Compound; Space group; System; Theory; Remark; Result
one titanium atom on free-standing monolayer 1H-MoS2 with a vacancy of one molybdenum and all its six sulfur neighbours; -; -; rev-vdW-DF2 on r²SCAN+rVV10 geometries; "not checked against measurements; the top is a crossing of two electronic states; the empty opening is metastable; assumes that the spin changes freely; leaving the opening costs more"; penetration barrier through the sheet from the landing site 0.22 eV
Fe; Im-3m; N trapped at a vacancy, ferromagnetic, vacancies in equilibrium, under 1 bar each of NH3 and H2, if no compound forms; RPBE; not checked against measurements; "base-10 logarithm of the solid solubility of nitrogen at 100 °C in atoms per matrix atom -26.6; base-10 logarithm of the solid solubility of nitrogen at 400 °C in atoms per matrix atom -13.8; base-10 logarithm of the solid solubility of nitrogen at 800 °C in atoms per matrix atom -7.7"
the gas-phase dissociative ionization e⁻ + Fe(PF3)2 → Fe(PF3) + PF3⁺ + 2 e⁻; -; -; PBE0-D3(BJ)//ωB97X-D3(BJ); "not checked against measurements; a ground state's spin is unsure"; thermodynamic energy threshold E_thr at 0 K 12.22 eV
fluorinated anatase TiO2(101) with an F coverage of 10.3 nm⁻²; -; reaction Ti(CH3)3* + F* → Ti vacancy + TiF(CH3)3(g) at a top Ti atom (originally bonded to 4 O and 2 F), lateral cell area of 1.16 nm²; rev-vdW-DF2//r²SCAN+rVV10; "not checked against measurements; a state may be metastable"; desorption energy (E_des) of the etch product 1.46 eV
free-standing (100) slab of tetragonal (P42/nmc) Hf0.5Zr0.5O2 with 16 cation layers; -; Miller indices referred to a 3.6 × 3.6 × 5.2 Å cell, alternating Hf and Zr planes, clean surface; r²SCAN+rVV10; "not checked against measurements; the k-mesh can miss a band edge"; Eea relative to the bulk conduction-band edge (mean of both sides) 1.39 eV
gas-phase reaction TiCl3I → TiCl3 + I; -; -; a collision-limit estimate on PBE0-D3(BJ); not checked against measurements; "log10 k∞ (s⁻¹), upper bound, 200 °C -8.1; log10 k∞ (s⁻¹), upper bound, 300 °C -3.8; log10 k∞ (s⁻¹), upper bound, 400 °C -0.8"
Sb on In's site beside a vacancy of Se in free-standing monolayer InSe; -; -; r²SCAN+rVV10; not checked against measurements; formation energy when neutral (from solid Sb, solid In and solid Se) 3.38 eV
C at the Σ7(321)[-111] symmetric tilt GB in bcc Mo; -; interstitial, 5.38 solute atoms/nm²; r²SCAN; the solute changed the boundary's structure; "nearest-neighbour C–Mo spacing (minimum) 2.16 Å; Bader charge of the C solute -1.39 e; expansion normal to the boundary relative to the clean boundary 0.09 Å"
isolated neutral P–I diatomic system; -; lowest-energy state found, with respect to the isolated atoms; scalar-relativistic r²SCAN; not checked against measurements; "pair potential V(r) at r = 2 Å -1.006 eV; pair potential V(r) at r = 2.2 Å -2.373 eV"
aqueous-phase reaction between Cl2 and In(OH)2(AsH2)(H2O) forming AsH2Cl and InCl(OH)2(H2O); -; pure water as a continuum only, non-dissociated solutes at 1 mol/L; PBE0-D3(BJ)/SMD//B3LYP-D4; checked against only a few measurements; free energy of reaction ΔGr (T = 25 °C) -252.6 kJ mol⁻¹
dissociation of an isolated OsO3F2 molecule into OsO2F2 and O⁻ upon capture of a free electron; -; -; r²SCAN-D4//ωB97X-D3(BJ); not checked against measurements; thermodynamic energy threshold E_thr at 0 K 2.65 eV
L12 Zr3Al; -; -; optB88-vdW//rev-vdW-DF2; -; formation energy -0.31 eV atom⁻¹